Simulation summary

Within r2SCAN+rVV10, the band of the C-C stretch of CH2 bonded to C and N (mixed with the Si-O stretch of OH bonded to Si; one mode per cell) at the reacting site after the step O-H* + SiMe3(NC4H8) → O-SiMe2(NC4H8)* + CH4 on amorphous SiO<sub>2</sub> surface with 4.1 OH groups per nm² (1.5 nm² per periodic cell) (remark: one small patch, and a learned potential made the glass; the product may have lower forms) is found to have an average bond length for the stretching mode of 1.522 angstrom, a Cartesian spring constant between the bonded atoms along the internuclear axis of 17.1 eV/Å² and a weight of the assigned motion in the band of 19 %.